DFT results

When ZrMn3P2 (C2/m, monoclinic) is calculated with DFT (r2SCAN), the Zr 4d contribution to N(EF) in states per eV per Zr atom is 0.49, the Mn 3d contribution to N(EF) in states per eV per Mn atom is 0.55 and the P 3p contribution to N(EF) in states per eV per P atom is 0.10.
We ran r2SCAN+rVV10 on InSn2Bi (P4/mmm) and found that its Re(ε) at 633 nm is -29 and its absorptive part ε2 of the complex permittivity for 633 nm light is 21.
When Cs4BiPa3O12 (Im-3m, cubic) is calculated with DFT (r2SCAN), the r2SCAN Eg w/o SOC is 1.36 eV.
We ran r2SCAN+rVV10 on C30H36Cl4Mn2N6 (P-1, triclinic) and found that its dNN(H–C) is 1.08 Å, its dNN(N–C) is 1.34 Å, its dNN(N–Mn) is 2.18 Å and its dNN(Mn–Cl) is 2.34 Å.
When Ca4MnFe3O10 (P21/c) is calculated with r2SCAN+U shifted to the HSE06 gap, the refractive index at 589 nm at 34° to the c axis is 2.09, the RI at 589 nm (along b) is 2.09 and the refractive index at 589 nm for light polarized at 54° to a is 2.14.
We ran DFT (r2SCAN) on Sc11Mg9Zn4 (Cmmm) and found that its dNN(Sc–Zn) is 2.80 Å, its dNN(Mg–Zn) is 2.91 Å and its dNN(Sc–Mg) is 3.06 Å.
When La4Pt3Cu (Pmm2, orthorhombic) is calculated with DFT (r2SCAN), the plasma frequency ωp is 4.51 eV, the Fermi-surface rms average of vF is 4.97 ×10⁵ m/s, the bulk resistivity × electron mean free path is 12.7 ×10⁻¹⁶ Ω m², the lowest free-carrier plasma energy is 3.69 eV, the largest principal plasma frequency is 5.33 eV and the figure of merit ρλ along the optimal transport axis is 9.29 ×10⁻¹⁶ Ω m².
We ran hybrid DFT (HSE06) on C4H4BrKN2O3 (P2_1/c, monoclinic) and found that its calculated bandgap is 4.5 eV.
We ran r2SCAN+rVV10 on C34H26Co2N8O10 (P-1) and found that its G is 8.7 GPa, its modulus of elasticity is 23.2 GPa, its Poisson's ratio ν is 0.34, its crystal density is 1.65 g/cm³, its bulk modulus is 12.3 GPa and its universal anisotropy index A^U is 9.0.
We ran hybrid DFT (HSE06) on C13H8Br2INO (P-1, triclinic) and found that its calculated bandgap is 2.8 eV.
When Ca3CuGe3 (C2/m, monoclinic) is calculated with DFT (r2SCAN), the electronic density of states at the Fermi level N(EF) is 0.24 per eV per atom.
We ran DFT (r2SCAN) on ThB12 (Fm-3m, cubic) and found that its Th 6d contribution to N(EF) in states per eV per Th atom is 0.21, its Th 5f contribution to N(EF) in states per eV per Th atom is 0.28 and its B 2p contribution to N(EF) in states per eV per B atom is 0.085.
When C24H30Cd2N2O10 (P-1, triclinic) is calculated with r2SCAN+rVV10, the energy separation between the two highest valence bands is 0.12 eV.
When La2ZrIr4Ga3 (P-4m2) is calculated with DFT (r2SCAN), the plasma frequency ωp is 2.66 eV, the Fermi-surface rms average of vF is 3.23 ×10⁵ m/s, the bulk resistivity × electron mean free path is 23.1 ×10⁻¹⁶ Ω m², the lowest free-carrier plasma energy is 2.20 eV, the largest principal plasma frequency is 2.86 eV and the figure of merit ρλ along the optimal transport axis is 19.6 ×10⁻¹⁶ Ω m².
When La5PTe4 (I4/mmm, tetragonal) is calculated with r2SCAN+rVV10, the D(EF) with spin-orbit interaction is 0.54 per eV per atom.
We ran DFT (r2SCAN) on LiRuAs (P4/nmm, tetragonal) and found that its electronic density of states at the Fermi level N(EF) is 0.31 per eV per atom.